[r²SCAN on HSE06 geometries] rutile germanium dioxide (P42/mnm, No. 136), nickel-on-germanium substitution, charge -2, spin 1, about D2h symmetry, nucleus: Ge with 6 O at 1.81 to 1.96 Å, 3.39 Å from the atom with the most spin, mean of 4 alike: ⁷³Ge quadrupolar coupling constant = -11.4 MHz, ∫(ρ↑ − ρ↓) dV over the atom's Voronoi cell = 0.002 electrons